r²SCAN+rVV10 gives TbH2Br (R-3m, no. 166) (T/K = 300) an ω at 50% κph accumulation of 70 cm⁻¹ and an ω at 90% κph accumulation of 138 cm⁻¹. DFT (r2SCAN) predicts that Sr2SnO4 (P42/ncm) (at 300 K) has an ω at 50% κph accumulation of 72 cm⁻¹ and an ω at 90% κph accumulation of 354 cm⁻¹. DFT (r2SCAN) predicts that thiogallate-type cadmium thioaluminate (T/K = 600) has an ω at 50% κph accumulation of 35 cm⁻¹ and an ω at 90% κph accumulation of 112 cm⁻¹. DFT (r2SCAN) predicts that Ti4ON3 (Pm-3m, no. 221) (T/K = 300) has an ω at 50% κph accumulation of 140 cm⁻¹ and an ω at 90% κph accumulation of 201 cm⁻¹.